Calculated properties

Calculations on an O atom (bonded to 2 Ga and 1 Zn; 1.91 Å from the defect) at interstitial H (charge +1; as a hydroxyl; nearest metals In at 2.6 Å, Ga at 2.7 Å, Zn at 2.7 Å, Zn at 2.8 Å and Ga at 3.0 Å) in InGaZnO4 in the amorphous state with r2SCAN (remark: not checked against measurements; a learned potential made the glass; without the cell's charged background, about 0.2 eV higher per unit of positive charge; with the core hole its sign may differ) yield an initial-state O 1s binding-energy shift (relative to its element's mean in the defect-free film) of 0.48 eV and an initial-state O 1s binding-energy shift (relative to the same atom without the defect) of 0.37 eV.